Simulation summary

Q: What does HSE06 give for an In vacancy defect in InAlO3 (No. 194)?
A: The (-2/-3) thermodynamic transition level above the valence band edge is 1.76 eV and the (-2/-3) thermodynamic transition level below the conduction band edge is 2.30 eV.

Task: estimate the HSE06 result for the (331) antifluorite magnesium germanide surface (Mg-terminated, with Ge beneath, from the bulk band edges).
Answer: ionization potential (IP) 3.9 eV